DFT results

With r2SCAN+rVV10, we obtain for Fm-3m HfN(100) on Pm-3m NiAl(110) a work per unit area to separate the interface into two free surfaces of 2.36 J/m^2, a minimum atom–atom distance between film and substrate of 1.99 Å and a work function difference (HfN minus NiAl) of -2.72 eV.

With r2SCAN+rVV10 with HSE06 band edges, we obtain for antiperovskite Ti3AlN(110) on top of rhombohedral barium hexafluorotitanate (01-12) (remark: this method failed a lab check: a barrier's change between two metals on one substrate) an electron barrier height of 0.472 eV and a hole barrier height of 6.17 eV.

With r2SCAN+rVV10 with HSE06 band edges, we obtain for cubic sodium bromide (100) deposited on L-Mg2NF(001) a valence band discontinuity ΔE_v (positive if higher in NaBr) of -1.89 eV and a conduction band discontinuity ΔE_c (positive if higher in NaBr) of -0.229 eV.

Calculations on monolayer platinum diselenide in contact with zirconium silicon telluride with r2SCAN+rVV10 with HSE06 band edges (remark: this method failed a lab check: a barrier's change between two contacts, against spectra) yield an electron barrier height of 0.941 eV and a hole barrier height of 0.800 eV.

Calculations on scheelite-type CaZnF4(001) deposited on orthorhombic GeAsSe(001) with r2SCAN+rVV10 with HSE06 band edges yield a valence band discontinuity ΔE_v (positive if higher in CaZnF4) of -3.88 eV and a conduction band discontinuity ΔE_c (positive if higher in CaZnF4) of 1.66 eV.

Calculations on ScTc2SiC (Cmcm) (partner: GaN(10-10), face: (0 1 0)) with r2SCAN+rVV10 yield a work of adhesion W_ad on GaN(10−10) (r2SCAN+rVV10) of 2.10 J/m^2.

With r²SCAN, we obtain for CsPaN2 (I-42d) a V/N of 25.5 Å3/atom.

Calculations on In0.5625Ga0.4375As/In0.25Al0.75As0.75Sb0.25 on InP(001) with HSE06 with spin–orbit coupling yield a conduction band discontinuity ΔE_c (positive if higher in In0.25Al0.75As0.75Sb0.25) of 0.898 eV, a valence band discontinuity ΔE_v (positive if higher in In0.5625Ga0.4375As) of 0.0902 eV, a calculated band gap E_g of In0.5625Ga0.4375As of 0.601 eV and a calculated band gap E_g of In0.25Al0.75As0.75Sb0.25 of 1.59 eV.